DFT results

cubic GaZnNi6Mn8Sb8 in F-43m, No. 216
functional: r2SCAN meta-GGA
maximum atomic magnetic moment μ_max: 4.08 μB
magnetization: 0.98 T
unsigned degree of spin polarisation at EF: 55 %
FM stabilisation energy against the most favourable competing order: 74 meV per magnetic atom

cubic Pd3Ni2B in P4332, No. 212
functional: r2SCAN meta-GGA
remark: the magnetic order is undecided
maximum atomic magnetic moment μ_max: 0.96 μB
magnetization: 0.29 T
unsigned degree of spin polarisation at EF: 46 %

tetragonal NiCo2FeLa4Si4 in P-42m, No. 111
functional: r2SCAN meta-GGA
maximum atomic magnetic moment μ_max: 1.55 μB
magnetization: 0.05 T
unsigned degree of spin polarisation at EF: 54 %

monoclinic FeSr3N3 in P21/c, No. 14
functional: r2SCAN meta-GGA
remark: the magnetic order is undecided
maximum atomic magnetic moment μ_max: 1.76 μB
magnetization: 0.18 T
FM stabilisation energy against the most favourable competing order: 0.5 meV per magnetic atom

monoclinic AlGaScFeN4 in Cm, No. 8
functional: r2SCAN meta-GGA
maximum atomic magnetic moment μ_max: 3.27 μB
magnetization: 0.00 T
unsigned degree of spin polarisation at EF: 0.00 %

orthorhombic VTe3 in Cmcm, No. 63
functional: r2SCAN+rVV10
maximum atomic magnetic moment μ_max: 1.06 μB
magnetization: 0.00 T
unsigned degree of spin polarisation at EF: 0.00 %
FM stabilisation energy against the most favourable competing order: -19 meV per magnetic atom

Sc2Co2In in P4/mbm
functional: r2SCAN meta-GGA
remark: the magnetic order is undecided
maximum atomic magnetic moment μ_max: 1.45 μB
magnetization: 0.25 T
unsigned degree of spin polarisation at EF: 41 %
FM stabilisation energy against the most favourable competing order: 4 meV per magnetic atom

orthorhombic TiGa2O4Se in I222, No. 23
functional: r2SCAN+U+rVV10
maximum atomic magnetic moment μ_max: 0.64 μB
magnetization: 0.00 T
FM stabilisation energy against the most favourable competing order: -9 meV per magnetic atom

triclinic Ag2SiO5 in P-1, No. 2
functional: r2SCAN meta-GGA
remark: the magnetic order is undecided
maximum atomic magnetic moment μ_max: 0.55 μB
magnetization: 0.00 T
unsigned degree of spin polarisation at EF: 0.00 %
FM stabilisation energy against the most favourable competing order: -3 meV per magnetic atom

orthorhombic MoFeCsO5 in Pnma, No. 62
functional: r2SCANh
maximum atomic magnetic moment μ_max: 3.63 μB
magnetization: 0.00 T
FM stabilisation energy against the most favourable competing order: -271 meV per magnetic atom

monoclinic TiSrO in C2/m, No. 12
functional: r2SCAN meta-GGA
maximum atomic magnetic moment μ_max: 0.39 μB
magnetization: 0.02 T
unsigned degree of spin polarisation at EF: 0.00 %

hexagonal Be2Mn9Nb6Zr2 in P-6m2, No. 187
functional: r2SCAN meta-GGA
maximum atomic magnetic moment μ_max: 3.06 μB
magnetization: 0.11 T
unsigned degree of spin polarisation at EF: 7 %
FM stabilisation energy against the most favourable competing order: -113 meV per magnetic atom

Cu2ZnMnIn2O6 in Pm
functional: r2SCAN+U
maximum atomic magnetic moment μ_max: 3.99 μB
magnetization: 0.00 T
FM stabilisation energy against the most favourable competing order: -56 meV per magnetic atom

monoclinic Mn8CaO16 in Pc, No. 7
functional: r2SCAN+U
remark: the magnetic order is undecided
maximum atomic magnetic moment μ_max: 3.27 μB
magnetization: 0.00 T
FM stabilisation energy against the most favourable competing order: -1 meV per magnetic atom

orthorhombic Fe2SiN3 in Cmc21, No. 36
functional: r2SCAN meta-GGA
maximum atomic magnetic moment μ_max: 3.25 μB
magnetization: 0.00 T
unsigned degree of spin polarisation at EF: 0.00 %
FM stabilisation energy against the most favourable competing order: -270 meV per magnetic atom

orthorhombic PdLi25Te13 in Pmmm, No. 47
functional: r2SCAN meta-GGA
maximum atomic magnetic moment μ_max: 0.47 μB
magnetization: 0.00 T
FM stabilisation energy against the most favourable competing order: -1 meV per magnetic atom

tetragonal manganese molybdate in I41md, No. 109
functional: r2SCAN+U
maximum atomic magnetic moment μ_max: 3.48 μB
magnetization: 0.90 T
unsigned degree of spin polarisation at EF: 100 %
FM stabilisation energy against the most favourable competing order: 24 meV per magnetic atom

tetragonal Zn2Fe5V3 in P4/mmm, No. 123
functional: r2SCAN meta-GGA
remark: the magnetic order is undecided
maximum atomic magnetic moment μ_max: 2.82 μB
magnetization: 0.61 T
unsigned degree of spin polarisation at EF: 20 %

MnFe2Pd in I-4m2
functional: r2SCAN meta-GGA
maximum atomic magnetic moment μ_max: 3.74 μB
magnetization: 2.13 T
unsigned degree of spin polarisation at EF: 58 %
FM stabilisation energy against the most favourable competing order: 55 meV per magnetic atom

cubic Ti2CdTe4 in Fd-3m, No. 227
functional: r2SCAN meta-GGA
maximum atomic magnetic moment μ_max: 0.96 μB
magnetization: 0.11 T
unsigned degree of spin polarisation at EF: 100 %
FM stabilisation energy against the most favourable competing order: 11 meV per magnetic atom

Mg3Co9Si16O39(CN)F9 in P1
functional: r2SCAN+U+rVV10
remark: the magnetic order is undecided
maximum atomic magnetic moment μ_max: 2.63 μB
magnetization: 0.29 T
FM stabilisation energy against the most favourable competing order: 0.0 meV per magnetic atom

tetragonal FeLaSiH in P4/nmm, No. 129
functional: r2SCAN meta-GGA
maximum atomic magnetic moment μ_max: 2.49 μB
magnetization: 0.00 T
unsigned degree of spin polarisation at EF: 0.00 %
FM stabilisation energy against the most favourable competing order: -78 meV per magnetic atom

orthorhombic NiV2 in Cmmm, No. 65
functional: r2SCAN meta-GGA
maximum atomic magnetic moment μ_max: 0.61 μB
magnetization: 0.00 T
unsigned degree of spin polarisation at EF: 0.00 %
FM stabilisation energy against the most favourable competing order: -12.8 meV per magnetic atom

orthorhombic IrAu3OF4 in Cmmm, No. 65
functional: r2SCAN meta-GGA
maximum atomic magnetic moment μ_max: 0.54 μB
magnetization: 0.00 T
unsigned degree of spin polarisation at EF: 0.00 %
FM stabilisation energy against the most favourable competing order: -47 meV per magnetic atom